Task: estimate the r2SCAN meta-GGA result for Cu6Be6Zn in I4/mmm, no. 139.
Answer: density 6.48 g/cm3, ΔE vs. competing phases 24 meV/atom, crystal binding energy relative to isolated atoms 3.77 eV/atom and total DOS at the Fermi energy 0.23 per eV per atom